Computed values

Cu3 Ni16 O19 (No. 146) was studied in r²SCAN+U, where its density equals 6.81 g/cm3 and its energy above the convex hull of competing phases equals 29 meV atom⁻¹. Within r²SCAN, the (001) surface of ScGa3Al2 (P-4m2) is found to have a surface energy γ of 0.74 J m⁻².